Computed values

Crystal  Space group  Functional  Result
PtRh3Zr4  Pm  r2SCAN  elastic modulus c46 -0.5 GPa
LaNaPb2Se4  P2/m  r2SCAN+rVV10  average volume per atom 28 Å3/atom
Ge2NbNi9  P4/mmm  r2SCAN  bare plasma frequency ω_pl 2.14 eV; v_F,rms 2.37 ×10⁵ m/s; electrical resistivity times electron MFP 27.3 ×10⁻¹⁶ Ω m²; lowest plasma frequency ω_p 1.16 eV; maximum plasma energy ħω_p 2.49 eV; product of bulk resistivity and mean free path (ρ_0λ) along the optimal axis 20.8 ×10⁻¹⁶ Ω m²
As2La4S9  Pbcn  r2SCAN+rVV10  per-atom electron population of the occupied S(3p) states 4.6; centroid of the occupied S 3p PDOS (E_VBM = 0) -1.95 eV